Formula  Symmetry  Case  Method  Calculated bandgap energy [eV]
ScZr3Al2  P-4m2  -  r2SCAN meta-GGA  0.0
Na₂HgTe₂  P2₁/m  using the In₂HgTe₂ cell parameters  HSE06 hybrid DFT  0.0
K₂Ca₂I₅Br  Amm2  -  DSH  6.2
D022 VPt₃  -  under biaxial strain of +2% in the (100) plane  GGA-PBEsol  0.0
YSc₂InN  P4/mmm  +1.5% [110] uniaxial strain  HSE12  0.0
Ti₄C  I4₁/amd  -  HSE03+SOC  0.0
PbHg₄S₄Se  R3m  -  HSE06 hybrid DFT  0.8
B₃PAsSb  Cm  -  r2SCAN meta-GGA  0.8